First-principles data

Crystal & System & Functional & Remark & Result \\
\hline
freestanding (112)-oriented tetragonal HfO2 (P42/nmc) thin film with a thickness of 8 cation layers & indexed on a 3.6 × 3.6 × 5.2 Å cell, bare & one-shot HSE06 on r²SCAN+rVV10 orbitals and geometries & not checked against measurements; it may have no barrier to the lower form; only metastable; the k-mesh can miss a band edge & higher of the two faces' vacuum levels minus the valence band edge energy 6.36 eV; depth of the valence band maximum below the lower of the two surface vacuum levels 6.33 eV; electron affinity of the surface with the higher vacuum level 1.27 eV; electron affinity (EA) on the lower-vacuum-level side 1.25 eV; calculated band gap E_g (counting any surface states) 5.09 eV \\
m-Hf0.5Zr0.5O2 (-111) slab in vacuum (P21/c, 5 cation layers) & Hf and Zr in alternate planes, with 5 H2O taken up on each face per 44 Å² cell & one-shot HSE06 on r²SCAN+rVV10 orbitals and geometries & this method missed its lab check; some molecules are loosely bound and turn easily; sensitive to the arrangement of H; the k-mesh can miss a band edge & bulk-referenced ionization potential on the side with the higher vacuum level 6.66 eV; bulk-referenced ionization potential on the side with the lower vacuum level 6.58 eV \\
freestanding ZrO2 membrane with (100) faces and 6 cation layers, derived from the polar oIII polymorph (Pca2_1) & polar axis c, at -1.5% biaxial strain, bare & HSE06 on r²SCAN+rVV10 geometries & not checked against measurements; the k-mesh can miss a band edge & average ionization potential of the two surfaces 8.45 eV; electron affinity χ (two-surface average) 3.22 eV; calculated band gap E_g (counting any surface states) 5.23 eV \\